Simulation summary

PBEsol gives Pb4SiGe5 [Cm] a bulk modulus of 45 GPa.